With r2SCAN on HSE06 geometries, we obtain for a pair made of a Cl atom occupying an O lattice site and a F atom occupying an O lattice site in baddeleyite (zirconium dioxide) (charge -1, spin 1/2, on the O site with 3 Zr at a mean 2.09 Å and the O site with 3 Zr at a mean 2.09 Å, about C1 symmetry, nucleus: Zr with 6 O at 2.09 to 2.37 Å and 1 Cl at 2.49 Å, with the most spin) (remark: not checked against measurements; this charge is never the stable one) a quadrupole coupling eQVzz/h of ⁹¹Zr of -18.9 MHz.